Simulation summary

| Formula | Space group | Case | Method | r²SCAN adsorption energy of F [eV] |
|---|---|---|---|---|
| intermetallic Hf6PtSn2 | P-62m | (10-11) face, slab: large | r²SCAN | -3.394 |
| copper germanide Cu6Ge | R-3m | - | r²SCAN | -0.427 |
| Ti5CN4 | R-3m | (10-110) face | r²SCAN | -1.794 |
| intermetallic FeCo6Al5 | Cmmm | (010) face | r²SCAN | -0.978 |
| intermetallic ZrTaCo4 | F-43m | (111) face | r²SCAN | -2.50 |